Crystal, Space group, Theory, Remark, Result
orthorhombic NbWSbP, "Imm2, orthorhombic", PET-OMat-S (machine-learned potential), -, shear modulus (Hill average) 61.50 GPa; Young's modulus (Hill average) 163.6 GPa; Poisson's ratio (Hill average) 0.330; longitudinal speed of sound in a polycrystal 4.963 km/s; transverse speed of sound in a polycrystal 2.501 km/s; elastic Debye temperature 317.8 K
tetragonal Cs₅CuO₂Te, "P4/mmm, tetragonal", PET-OMat-S (machine-learned potential), -, shear modulus (Hill average) 7.07 GPa; Young's modulus (Hill average) 18.62 GPa; elastic constant C11 28.83 GPa; elastic constant C12 8.27 GPa; elastic constant C13 11.53 GPa; elastic constant C33 32.17 GPa
orthorhombic ordered Mg₀.₇₅Cd₀.₂₅As₂, "C222, orthorhombic", PET-OMAD-S (machine-learned potential), -, shear modulus (Hill average) 14.71 GPa; Young's modulus (Hill average) 39.05 GPa; highest zone-centre vibration of the computed cell 292.9 cm⁻¹; energy of mixing from CdAs2 and MgAs2 in the I4122 structure 1.259 meV/atom; Poisson's ratio (Hill average) 0.327; longitudinal speed of sound in a polycrystal 3.553 km/s
tetragonal NaMg₂AlSe₄, "I-42m, tetragonal", PET-MAD-S 1.6 (machine-learned potential), -, shear modulus (Hill average) 15.01 GPa; Young's modulus (Hill average) 40.25 GPa; elastic constant C11 64.14 GPa; elastic constant C12 32.88 GPa; elastic constant C13 37.43 GPa; elastic constant C33 43.44 GPa
monoclinic Ge₂Bi₂TeSe₅, "Cm, monoclinic", MACE-MPA-0+D3(BJ) (machine-learned potential), -, shear modulus (Hill average) 14.16 GPa; Young's modulus (Hill average) 36.30 GPa; highest zone-centre vibration of the computed cell 288.2 cm⁻¹; energy of mixing from GeBiTe3 and GeBiSe3 in the P-31m structure 5.409 meV/atom; Poisson's ratio (Hill average) 0.282
MgCdGe2P4, I-4, PET-OMAD-S (machine-learned potential), -, shear modulus (Hill average) 31.37 GPa; Young's modulus (Hill average) 81.85 GPa; highest zone-centre vibration of the computed cell 374.6 cm⁻¹; energy of mixing from MgGeP2 and CdGeP2 in the I-42d structure -1.176 meV/atom; Poisson's ratio (Hill average) 0.304; longitudinal speed of sound in a polycrystal 5.399 km/s
orthorhombic ordered BaGe₁.₅Sn₀.₅, "Pmm2, orthorhombic", PET-OMat-S (machine-learned potential), -, shear modulus (Hill average) 14.81 GPa; Young's modulus (Hill average) 38.97 GPa; Poisson's ratio (Hill average) 0.316; longitudinal speed of sound in a polycrystal 3.176 km/s; transverse speed of sound in a polycrystal 1.649 km/s; elastic Debye temperature 174.8 K
NaAgGa2S2Te2, C2, MACE-MPA-0+D3(BJ) (machine-learned potential), -, shear modulus (Hill average) 15.40 GPa; Young's modulus (Hill average) 40.37 GPa; Poisson's ratio (Hill average) 0.310; longitudinal speed of sound in a polycrystal 3.408 km/s; transverse speed of sound in a polycrystal 1.787 km/s; elastic Debye temperature 202.5 K
monoclinic Li₂In₂Se₃Te, "C2, monoclinic", PET-MAD-S 1.6 (machine-learned potential), -, shear modulus (Hill average) 14.47 GPa; Young's modulus (Hill average) 37.59 GPa; Poisson's ratio (Hill average) 0.299; longitudinal speed of sound in a polycrystal 3.338 km/s; transverse speed of sound in a polycrystal 1.788 km/s; elastic Debye temperature 196.0 K
cubic MgHf₃N, "Pm-3m, cubic", SevenNet-0 (machine-learned potential), -, shear modulus (Hill average) 62.12 GPa; Young's modulus (Hill average) 164.2 GPa; elastic constant C11 292.5 GPa; elastic constant C12 84.28 GPa; elastic constant C44 43.36 GPa; Poisson's ratio (Hill average) 0.322
monoclinic Pb₂MgSnTe₄, "P2/m, monoclinic", DFT-PBEsol, -, shear modulus (Hill average) 25.37 GPa; Young's modulus (Hill average) 64.33 GPa; Poisson's ratio (Hill average) 0.268; longitudinal speed of sound in a polycrystal 3.344 km/s; transverse speed of sound in a polycrystal 1.883 km/s; elastic Debye temperature 198.6 K
TiMoN, Imma, SevenNet-l3i5 (machine-learned potential), doubtful: it relaxed to a cell whose proportions differ from the given one's by over 8%, shear modulus (Hill average) 88.69 GPa; Young's modulus (Hill average) 235.6 GPa; Poisson's ratio (Hill average) 0.328; longitudinal speed of sound in a polycrystal 6.941 km/s; transverse speed of sound in a polycrystal 3.511 km/s; elastic Debye temperature 509.9 K
cubic NaSrZnBi, "F-43m, cubic", SevenNet-0 (machine-learned potential), -, shear modulus (Hill average) 5.79 GPa; Young's modulus (Hill average) 16.12 GPa; elastic constant C11 29.59 GPa; elastic constant C12 22.86 GPa; elastic constant C44 8.32 GPa; Poisson's ratio (Hill average) 0.393
rhombohedral CdZn₃S₂Te₂, "R3m, rhombohedral", PET-OMAD-S+D3(BJ) (machine-learned potential), -, shear modulus (Hill average) 18.66 GPa; Young's modulus (Hill average) 50.66 GPa; elastic constant C11 88.79 GPa; elastic constant C12 42.02 GPa; elastic constant C13 39.23 GPa; elastic constant C33 118.8 GPa
tetragonal ordered Sn₀.₂₅Si₀.₇₅S₂, "P-4, tetragonal", PET-OMAD-S (machine-learned potential), -, shear modulus (Hill average) 13.40 GPa; Young's modulus (Hill average) 33.05 GPa; highest zone-centre vibration of the computed cell 561.5 cm⁻¹; energy of mixing from SiS2 and SnS2 in the I-42d structure -2.017 meV/atom; Poisson's ratio (Hill average) 0.234; longitudinal speed of sound in a polycrystal 3.750 km/s
monoclinic Ir₂Rh₂Cu, "Cm, monoclinic", PET-OMat-S (machine-learned potential), -, shear modulus (Hill average) 123.5 GPa; Young's modulus (Hill average) 318.1 GPa; highest zone-centre vibration of the computed cell 214.2 cm⁻¹; Poisson's ratio (Hill average) 0.288; longitudinal speed of sound in a polycrystal 5.143 km/s; transverse speed of sound in a polycrystal 2.805 km/s